hafnium zirconium nitride HfZrN2 (No. 187), (11-20) surface plane, 6.3 Å film by r2SCAN → surface energy 2.56 J/m²
TiSnS2Se2 (No. 156), neutral v(Se) (next to 3 Ti), 24-atom cell by vdW-DF (remark: doubtful) → net spin moment of the cell 2 μB, largest spin moment on one atom 0.601 μB
intermetallic Ca3Au(010) (No. 62), 14.6 Å film by PBEsol → surface energy 0.56 J/m²
Pb5SeTe4 (No. 166) by PBE (remark: doubtful) → mean electron effective mass 0.13 electron masses
MnSTe (Pca21) by HSE06 → net magnetic moment 0.34 μB per atom
L12 LiAu3(111), 4.6 Å film by MS2 → work function 4.91 eV
intermetallic CoNiAl2(110) (No. 123), 8.2 Å film by PBEsol → density of states within about 0.2 eV of the Fermi level 0.566 states/eV per atom, spin polarisation near the Fermi level 4.88 %, largest spin moment on one atom 0.220 μB
fluorite-type LaH2 (Fm-3m), (110) surface, 9.9 Å film by PBEsol → surface energy 0.95 J/m²